DFT results

hexagonal boron nitride, external pressure of 1 GPa / GFN1-xTB (tight binding) / m_e*: 0.62 m₀
Al4GaYN6 [Cm] / GGA-PBE / m_e*: 0.27 m₀
Sn5GeSi4 [Imm2], -1% equibiaxial strain in (001) / LDA (remark: doubtful: the gap is so narrow that the bands may be inverted) / m_e*: 0.12 m₀
Ge3Si11 [Imm2], under uniaxial strain of +3% in the [100] direction / GGA-PBE (remark: doubtful: the gap is so narrow that the bands may be inverted) / m_e*: 0.33 m₀
Zn3Cd3S5Se [Cm], +0.5% equibiaxial strain in (001) / GGA-PBEsol / m_e*: 0.13 m₀
Sn2TiS3Se3 [P3m1] / r²SCAN / m_e*: 0.81 m₀
PtZrS4 [P2/m], -1.5% equibiaxial strain in (100) / LDA (remark: doubtful) / m_e*: 0.38 m₀
HfSn2S6 [P-3m1], -1% equibiaxial strain in (0001) / GGA-PBEsol / m_e*: 0.49 m₀
Zn2NI [P3m1] / PBE+D3(BJ) (remark: doubtful: the gap is so narrow that the bands may be inverted) / m_e*: 0.05 m₀
Ba3SrNb2O9 [P-3m1], +3% biaxial strain in the (0001) plane, other dimensions held / GGA-PBE / m_e*: 0.95 m₀
HfAl2PbO6 [P4/mmm], using the BaAl2HfO6 cell parameters / rev-vdW-DF2 / m_e*: 0.49 m₀
Ti2SiGeO8 [Immm] / GGA-PBEsol / m_e*: 0.66 m₀
KLiNb2O6 [R3m] / r²SCAN / m_e*: 1.93 m₀
AlIn7P7As [Pm], +1% equibiaxial strain in (001) / r²SCAN / m_e*: 0.08 m₀
Mg6STe5 [Cm] / GGA-PBE / m_e*: 0.22 m₀
rhombohedral TaBiBa2O6, under uniaxial strain of +1% in the [0001] direction / GGA-PBEsol / m_e*: 0.48 m₀
Rh2O3(II)-type indium(III) oxide / GGA-PBE / m_e*: 0.12 m₀; vs experimental value: In2O3 (Ia-3): electron mass 0.3 m_e (density-of-states)
rutile hafnia, under uniaxial strain of +1% in the [110] direction / GGA-PBE / m_e*: 0.73 m₀
Ti4LaCa2NaO12 [P-42m], +1.6% equibiaxial strain in (100), other strain components zero / rev-vdW-DF2 / m_e*: 0.70 m₀
ZrSnGeSi3N8 [R3m], +1.2% uniaxial strain along [0001] / LDA / m_e*: 0.20 m₀
Al2InSc3N6 [C2] / r2SCAN+rVV10 / m_e*: 0.49 m₀
PtK2C2 [P-3m1] / r²SCAN / m_e*: 0.26 m₀
ZnSn5O6 [Pmm2], under uniaxial strain of +1% in the [010] direction / r2SCAN+D3(BJ) / m_e*: 0.41 m₀
NbTaLi2O6 [R3], -3% [0001] uniaxial strain, lateral dimensions fixed / GLLB-SC (remark: doubtful) / m_e*: 1.91 m₀